First-principles data

* dizinc stannate (space group P4$_{1}$22, No. 91), temperature: 600, bands: hse06, carriers: holes, doping: 19: strained cells' levels (r2SCAN, without spin-orbit coupling) deformation potential E$_{def}$ of the valence band 1.8 eV
* Nb$_{4}$GeC$_{2}$ (space group Cmcm, No. 63): DFT (r2SCAN) mass per unit volume 7.98 g/cm^3, decomposition energy (negative if stable) 52 meV per atom, atomization energy per atom 7.01 eV atom⁻¹, DOS at the Fermi level 0.37 per eV per atom
* HgCd2Te2Se (space group I-4m2): hybrid DFT (HSE06) computed minimum vertical gap between the valence and conduction bands 0.80 eV
* intermetallic MgPd (space group P4/mmm, No. 123): r2SCAN with the coupling to phonons γ (r2SCAN) 2.55 mJ/(mol K²)
* intermetallic Nb$_{2}$Sn (space group I4/mmm, No. 139): DFT (r2SCAN) E$_{form}$ -0.19 eV atom⁻¹
* cubic BAs (space group F-43m): Boltzmann equation in r2SCAN wave-like tunneling fraction of the lattice thermal conductivity at 300 K from the Boltzmann transport equation with r2SCAN 0.04 %, lattice thermal conductivity anisotropy ratio κ$_{max}$/κ$_{min}$ at 300 K (BTE, r2SCAN) 1.00, lowest directional κ$_{L}$ at 300 K (r2SCAN, phonon BTE) 1408.43 W/(m·K), mean relative spectral width of the phonon modes at 300 K from Boltzmann transport theory at the r²SCAN level 0.03 %, orientationally averaged κ$_{lat}$ at 300 K from r2SCAN 1408.0 W/(m·K) [expt.: thermal conductivity 1000 W/(m K) (zincblende, single crystal, grown by chemical vapor transport)]
* BaGa$_{2}$O$_{3}$S (space group Imm2, No. 44), (130) surface: DFT (r2SCAN) γ$_{surf}$ 1.06 J/m^2
* Ge$_{5}$Te$_{4}$Se (space group I4/mmm, No. 139): hybrid DFT (HSE06) computed minimum vertical gap between the valence and conduction bands 0.36 eV
* Na2CoV2O7 (space group P-421m): r2SCAN+U minimum optical phonon frequency at q = 0 -55 1/cm
* Heusler Co$_{2}$MnSb (space group Fm$\bar{3}$m, No. 225): time-dependent r2SCAN TDDFT principal electron energy-loss peak position 20.5 eV
* indium selenide (InSe$_{3}$) (space group P1, No. 1): an optimally tuned hybrid with spin-orbit coupling computed band-gap energy 1.85 eV
* BaMn2O4 (space group Pbcn): r2SCAN+U E$_{form}$ -2.39 eV atom⁻¹
* intermetallic NaPt$_{3}$Ga$_{2}$ (space group P6/mmm, No. 191): DFT (r2SCAN) bulk modulus B$_{0}$ 135 GPa
* PrGeO (space group R-3m), (10-14) surface: r2SCAN+rVV10 work function 3.51 eV
* rubidium iron oxide (Rb$_{3}$FeO$_{3}$) (space group C2/m, No. 12): r2SCAN, calibrated δ$_{IS}$(⁵⁷Fe) 0.24 mm/s
* intermetallic Fe$_{5}$Co$_{3}$ (space group Im$\bar{3}$m, No. 229), j: 0.5, double counting: fixed, bands: r2scan, kelvin: 600: r2SCAN+DMFT at 600 K with J = 0.5 eV and a fixed double counting resistivity change with the assumed scattering rate scaled by 0.1 37 %, paramagnetic PF (DMFT, 600 K) 0.0 μW/(cm K²), paramagnetic DMFT electronic thermal conductivity at 600 K 41.8 W/(m·K)
* magnesium beryllium tin phosphide (MgBeSn$_{2}$P$_{4}$) (space group I$\bar{4}$, No. 82): r2SCAN with the gap of HSE06, with independent particles max. principal RI (λ = 1550 nm) 3.03
* vanadium nitride (V$_{3}$N$_{2}$) (space group C2/m, No. 12): DFT (r2SCAN) mass per unit volume 6.11 g/cm^3, decomposition energy (negative if stable) 97 meV per atom, atomization energy per atom 5.81 eV atom⁻¹, DOS at the Fermi level 0.49 per eV per atom
* anhydrous magnesium oxalate (space group P2$_{1}$/c, No. 14): Boltzmann equation in r2SCAN wave-like tunneling fraction of the lattice thermal conductivity at 300 K from the Boltzmann transport equation with r2SCAN 5.04 %, lattice thermal conductivity anisotropy ratio κ$_{max}$/κ$_{min}$ at 300 K (BTE, r2SCAN) 2.29, lowest directional κ$_{L}$ at 300 K (r2SCAN, phonon BTE) 4.81 W/(m·K), mean relative spectral width of the phonon modes at 300 K from Boltzmann transport theory at the r²SCAN level 1.76 %, orientationally averaged κ$_{lat}$ at 300 K from r2SCAN 7.04 W/(m·K)
* Sc$_{2}$GeTe$_{4}$ (space group R$\bar{3}$m, No. 166): vdW-DF3-opt2 magnetization M 0.00 μB per atom
* Dy2MgSi2 (space group P4/mbm): anisotropic Eliashberg theory in r2SCAN anisotropic Eliashberg T$_{c}$ (r2SCAN, with any spin-orbit correction) 0.0 K
* Mg2CdO3 (space group Immm), wavelength: 193, thickness: 1200, diameter: 40, bias: 3, gap: HSE06, bands: semilocal: AMSET (on r2SCAN's bands) electron drift mobility in the photodiode 126.0 cm²/Vs, μ$_{p}$ in the photodiode 10.3 cm²/Vs
* rubidium indium arsenide (Rb$_{3}$In$_{2}$As$_{2}$) (space group Immm, No. 71): r2SCAN+rVV10 mass per unit volume 4.22 g/cm^3, decomposition energy (negative if stable) 43 meV per atom, atomization energy per atom 2.48 eV atom⁻¹, DOS at the Fermi level 0.34 per eV per atom
* CaCo2P2 (space group I4/mmm): DFT (r2SCAN) (remark: the magnetic order is undecided) magnetization M 0.28 μB per atom
* erbium silicide (Er$_{5}$Si$_{3}$) (space group P6$_{3}$/mcm, No. 193): DFT (r2SCAN) phonon-limited resistivity at 300 K along the most conductive direction (r2SCAN, with any spin-orbit correction) 107.71 μΩ·cm
* YMoN2 (space group Pnma): Boltzmann equation in r2SCAN (remark: without scattering by electrons; metallic, and in good metals electrons carry most of the heat; the lattice part leaves out scattering by electrons, so may be too high) lattice thermal conductivity anisotropy ratio κ$_{max}$/κ$_{min}$ at 300 K (BTE, r2SCAN) 1.77, lowest directional κ$_{L}$ at 300 K (r2SCAN, phonon BTE) 18.65 W/(m·K), orientationally averaged κ$_{lat}$ at 300 K from r2SCAN 24.28 W/(m·K)
* SmCrB4 (space group Pbam): hybrid DFT (HSE06) (remark: 4f levels left out) computed band-gap energy 0.00 eV
* LiTiGa6 (space group P4/mmm), (111) surface: DFT (r2SCAN) γ$_{surf}$ 0.75 J/m^2
* marcasite-type ruthenium diarsenide (space group Pnnm, No. 58): DFT (r2SCAN) E$_{form}$ -0.45 eV atom⁻¹
* CoAs2 (space group P21/c): r2SCAN+rVV10 E$_{form}$ -0.31 eV atom⁻¹ [expt.: formation enthalpy -92.1 kJ/mol]
* cubic perovskite BaNbO$_{3}$ (space group Pm$\bar{3}$m, No. 221): r2SCAN, intrinsic part, bands filled at 300 K r2SCAN spin Hall conductivity with spin polarization parallel to the spin current 0 ħ/e S/cm, intrinsic spin Hall conductivity calculated with r²SCAN -26 ħ/e S/cm
* intermetallic SrCaSn (space group Pnma, No. 62): DFT (r2SCAN) computed band-gap energy 0.60 eV